First-principles data

| Formula | Case | Functional | Remark | Core-level C 1s binding energy (from the vacuum level of the adsorbate-free surface, calibrated to one measured line) [eV] |
|---|---|---|---|---|
| OH-terminated amorphous SiO2 (4.1 OH nm⁻²) | C atom (in C3H7AlO; bonded to 3 H and C; one of 2 alike) of the adsorbed product of the step O-H* + O-AlMe(OiPr)* → (O)2Al(OiPr)* + CH4 (earlier: AlMe2(OiPr) monomer binds at O-H and loses Me as CH4), adsorption density 0.69 nm⁻² | r2SCAN ΔSCF on r2SCAN+rVV10 geometries | its lab check passed, but had no case like this; one small patch, and a learned potential made the glass; the surface is metastable, as it has a lower form; the product may have lower forms | 290.71 |